Compound, Symmetry, Case, Method, Remark, Result, experiment
EuSrSeTe, R3m, uniaxial strain ∥ [0001]: -3%, PBE, -, a 4.569 Å; lattice parameter c 21.66 Å; ρ 5.675 g/cm³; average nearest-neighbor distance ⟨d_NN⟩ 3.151 Å; distance from strontium to the closest atom in its first coordination shell 3.160 Å; longest center-to-vertex distance in the Sr coordination polyhedron 3.292 Å, -
CsCl-type BeCo, -, -, PBE, -, density of states within about 0.2 eV of the Fermi energy 0.950 states/eV per atom; Fermi-surface average of v_F 3.465 10⁵ m/s; spin polarisation near the Fermi level -53.97 %; maximum spin magnetic moment on a single atom 0.397 μ_B, -
boron phosphide, P-6m2, -2% isotropic strain within the (0001) plane, rev-vdW-DF2, -, mean in-plane stress σ_∥ (positive = tensile) -11.45 GPa, -
beta-manganese dioxide, -, +2.4% isotropic strain within the (001) plane, PW91, -, magnetization M 0.0 μB/atom, -
GaAl2, P-3m1, -, SCAN, -, heat of formation 0.0 eV atom⁻¹, -
orthorhombic sodium tantalum oxide, Pnma, uniaxial strain ∥ [001]: +2%, PBE, -, theoretical E_gap 2.5 eV, "unstrained NaTaO3 (perovskite, Pnma): band gap 4.0 eV (powder, solid-state synthesis at 850 °C)"
Zr8C3N5, C2/m, "ordering with C2/m symmetry, 54% of pairs unlike", PBEsol, -, lowest zone-centre optic mode frequency (negative when imaginary) 126.3 cm⁻¹, -
rock-salt TiN, Fm-3m, -, PBEsol, doubtful, elastic stiffness coefficient c11 643.0 GPa; Poisson's ratio (Voigt–Reuss–Hill average) 0.227; longitudinal sound speed in the polycrystalline material 10.15 km/s, "C11 631 GPa (cubic), Poisson's ratio 0.22 (ceramic), longitudinal speed of sound 9.4 km/s (Brillouin scattering)"
β-quartz germania, -, -, r2SCAN, -, heat of formation -1.7 eV atom⁻¹, "GeO2 (amorphous): formation enthalpy -128.3 kcal/mol (298 K, glass)"
Ge2Au2Te5, P-3m1, on the lattice of Ge2Sb2Te5, rVV10, doubtful, density of states within about 0.2 eV of the Fermi energy 0.812 states/eV per atom, -
A15 niobium-germanium, -, +1% isotropic strain within the (110) plane, PET-OMat-S (machine-learned potential), -, elastic strain energy 2.510 meV/atom; mean in-plane stress σ_∥ (positive = tensile) 2.288 GPa, -
SnSiO4, C2, -1.5% isotropic strain within the (100) plane, PBE, -, a 9.212 Å; unit-cell parameter b 5.192 Å; lattice parameter c 9.040 Å; ρ 3.241 g/cm³; average nearest-neighbor distance ⟨d_NN⟩ 1.767 Å; distance from oxygen to the closest atom in its first coordination shell 1.627 Å, -